DFT results

formula  symmetry  method  remark  energy of mixing ΔE_mix (reference states: In₂Se₅ and In₂S₅, both in space group C2/m) [meV/atom]
In₂SeS₄  C2/m  SevenNet-l3i5+D3(BJ) (machine-learned potential)  doubtful: the cell and its end members may not have kept one structure  -70.03